DFT results

## (101) surface of α-cristobalite SiO2 with a single-silanol density of 4.9 nm⁻², O atom (in C3H11AlNO3; bonded to 2 O) of the adsorbed product of the step O-AlH2(NMe3)* + O3 → O-AlH(NMe3)(OOOH)* (earlier: AlH3(NMe3) binds at O-H and loses H as H2), coverage 0.61 per nm²
r2SCAN ΔSCF on r2SCAN+rVV10 geometries results
remark: not checked against measurements; the product may have lower forms; less sure, as electrons probably drifted into a level that the hole pulls down
core-level O 1s binding-energy shift relative to O bonded to 2 O in gaseous O3: -5.65 eV
O 1s final-state (relaxation) shift relative to O bonded to 2 O in gas-phase O3: -1.82 eV

## bare monoclinic HfO2(001), F atom (bonded to 2 Hf of the surface) of reacted BF3 (split into BF2 (on Hf and O) and F (on Hf)), coverage 0.95 per nm²
r2SCAN ΔSCF on r2SCAN+rVV10 geometries results
remark: not checked against measurements; the surface is metastable, as it has a lower form; other products may be lower
F 1s BE shift (reference: F attached to B in BF3 vapor): -4.31 eV
F 1s CLS in the initial-state approximation, relative to F bonded to B in isolated BF3 molecules: -1.38 eV
final-state relaxation contribution to the F 1s chemical shift from fluorine bonded to boron in the free BF3 molecule: -2.93 eV

## Ge at the Σ5 (210)[001] symmetric tilt grain boundary in fcc Rh, one solute atom per 0.81 nm²
r2SCAN results
remark: not checked against measurements; the host has moments that may be an artifact
free-surface segregation energy, ΔE_seg^FS, relative to substitutional solute in bulk Rh, for the lowest-energy site on either fracture surface (negative = segregation favored): -1.64 eV

## a shorted capacitor of polar (Pca21) ZrO2 (001) between Ti-ended TiN(111) electrodes, 8 cation planes thick, rock-salt TiN strained to fit the film, abrupt single-domain model, polarization counted from cubic fluorite, with 1/2 O added for each outermost cation at its top interface, at the bottom electrode
LDA on r2SCAN+rVV10 geometries results
remark: the same calculation in r2SCAN+rVV10 missed its lab check; a band edge is near the Fermi level in r2SCAN+rVV10, so carriers may spill into the film; electrons in the film probably pin an interface's barrier; includes any change in the interface's bonding
switching-induced shift of the electron injection barrier (P away from minus toward the electrode): 0.51 eV